formula, case, theory, nearest surface Co distance from adsorbate Cl [Å]
atomic Cl adsorbed on Co/Si-terminated CoSi(100) precovered with 1.9 (EtCp) per nm², 1.56 nm² cell, rev-vdW-DF2, 2.23